r²SCAN+U predicts that Mo2CaO4 (Fd-3m, cubic) has a cv at 298 K of 0.462 J/(g K).

r²SCAN gives LBO (LiB3O5) (Pna21, orthorhombic) a cv at 298 K of 0.969 J/(g K).

r²SCAN predicts that V2Sr2O7 (P-1, triclinic) has a cv at 298 K of 0.532 J/(g K).

r²SCAN predicts that Ce2CN4 (P-3m1, trigonal) has a cv at 298 K of 0.372 J/(g K).

r²SCAN+rVV10 gives SnSO4 (Pnma, orthorhombic) a cv at 298 K of 0.472 J/(g K).

r²SCAN+rVV10 predicts that MnCsAs (P4/nmm, tetragonal) has a cv at 298 K of 0.275 J/(g K).

r²SCAN gives Al4InCuS8 (R3m, rhombohedral) a cv at 298 K of 0.561 J/(g K).

r²SCAN gives Rb2Se2O7 (C2/c, monoclinic) a cv at 298 K of 0.478 J/(g K).

r²SCAN predicts that NaLuS2 (R-3m) has a cv at 298 K of 0.354 J/(g K).

r²SCAN predicts that PdCa6O8 (Fm-3m, cubic) has a cv at 298 K of 0.640 J/(g K).

r²SCAN gives WLi4O5 (P-1, triclinic) a cv at 298 K of 0.632 J/(g K).

r²SCAN predicts that SnAl4O7 (Pmn21, orthorhombic) has a cv at 298 K of 0.593 J/(g K).

r²SCAN gives Zn2K2RbF7 (I4/mmm, tetragonal) a cv at 298 K of 0.636 J/(g K).

r²SCAN gives ScCuF5 (C2/c, monoclinic) a cv at 298 K of 0.717 J/(g K).

r²SCAN+U gives MnCrTiP3O12 (R3c, rhombohedral) a cv at 298 K of 0.663 J/(g K).

r²SCAN+rVV10 gives In4CdP4S (R3m, rhombohedral) a cv at 298 K of 0.311 J/(g K).